First-principles data

Ag3AlGa2S6 [P31m] (P31m order with 33% unlike pairs) was studied in DFT (PBEsol), where its onset energy of strong light absorption (abs. coeff. 10/μm) equals 2.084 eV, its reflectance at 589 nm equals 34.33 %, its RI at 589 nm equals 3.761, its extinction coefficient at 589 nm equals 0.492, its RI at 193 nm equals 2.368 and its extinction coefficient at 193 nm equals 2.225.
Within B3PW91, Ba2SbAsO6 [Cm, no. 8] is found to have an onset energy of strong light absorption (abs. coeff. 10/μm) of 2.378 eV, a reflectance at 589 nm of 18.99 %, a RI at 589 nm of 2.542, an extinction coefficient at 589 nm of 0.072, a RI at 193 nm of 2.020 and an extinction coefficient at 193 nm of 0.562.
CsInBiH [P3m1, no. 156] (biaxial ε_∥ = -1%, (0001) plane) was studied in r2SCAN meta-GGA, where its onset energy of strong light absorption (abs. coeff. 10/μm) equals 1.728 eV, its reflectance at 589 nm equals 29.64 %, its RI at 589 nm equals 3.264, its extinction coefficient at 589 nm equals 0.612, its RI at 193 nm equals 0.796 and its extinction coefficient at 193 nm equals 1.668.
Within DFT (PBEsol), Sc3GaO6 [R3, no. 146] is found to have an onset energy of strong light absorption (abs. coeff. 10/μm) of 4.589 eV, a reflectance at 589 nm of 15.16 %, a RI at 589 nm of 2.275, an extinction coefficient at 589 nm of 0.000, a RI at 193 nm of 2.387 and an extinction coefficient at 193 nm of 1.191.
tetragonal strontium stannate was studied in r2SCAN+D3(BJ), where its onset energy of strong light absorption (abs. coeff. 10/μm) equals 4.218 eV, its reflectance at 589 nm equals 11.26 %, its RI at 589 nm equals 2.010, its extinction coefficient at 589 nm equals 0.000, its RI at 193 nm equals 2.305 and its extinction coefficient at 193 nm equals 0.318.
AgAlS2O8 [C2/m] was studied in DFT (PBEsol), where its onset energy of strong light absorption (abs. coeff. 10/μm) equals 6.200 eV, its reflectance at 589 nm equals 7.170 %, its RI at 589 nm equals 1.731, its extinction coefficient at 589 nm equals 0.000, its RI at 193 nm equals 2.127 and its extinction coefficient at 193 nm equals 0.237.
cadmium metastannate [R-3c, no. 167] (biaxial ε_∥ = -1%, (0001) plane) was studied in DFT (PBEsol), where its onset energy of strong light absorption (abs. coeff. 10/μm) equals 2.907 eV, its reflectance at 589 nm equals 17.47 %, its RI at 589 nm equals 2.406, its extinction coefficient at 589 nm equals 0.245, its RI at 193 nm equals 2.062 and its extinction coefficient at 193 nm equals 0.922.
Within DFT (PBEsol), CaGaNO [Pca21, no. 29] is found to have an onset energy of strong light absorption (abs. coeff. 10/μm) of 3.909 eV, a RI at 589 nm of 2.356, a RI at 193 nm of 2.447 and an extinction coefficient at 193 nm of 1.305.
Within HSEsol, LaTaN2O [Fmmm] (started as C2/m) is found to have an onset energy of strong light absorption (abs. coeff. 10/μm) of 2.190 eV, a reflectance at 589 nm of 29.58 %, a RI at 589 nm of 3.325, an extinction coefficient at 589 nm of 0.425, a RI at 193 nm of 2.054 and an extinction coefficient at 193 nm of 1.375.
Within GAM, Zn2Cd2S2SeTe [Aem2, no. 39] is found to have an onset energy of strong light absorption (abs. coeff. 10/μm) of 2.532 eV, a reflectance at 589 nm of 23.68 %, a RI at 589 nm of 2.867, an extinction coefficient at 589 nm of 0.270, a RI at 193 nm of 1.861 and an extinction coefficient at 193 nm of 1.672.
Within r2SCAN meta-GGA, Pb3SeTe2 [I4/mmm, no. 139] is found to have an onset energy of strong light absorption (abs. coeff. 10/μm) of 1.504 eV, a reflectance at 589 nm of 61.06 %, a RI at 589 nm of 6.468, an extinction coefficient at 589 nm of 3.266, a RI at 193 nm of 1.302 and an extinction coefficient at 193 nm of 1.210.
CaTi2O5 [P-1, no. 2] was studied in r2SCAN0, where its onset energy of strong light absorption (abs. coeff. 10/μm) equals 5.821 eV, its reflectance at 589 nm equals 11.63 %, its RI at 589 nm equals 2.035, its extinction coefficient at 589 nm equals 0.000, its RI at 193 nm equals 2.898 and its extinction coefficient at 193 nm equals 1.086.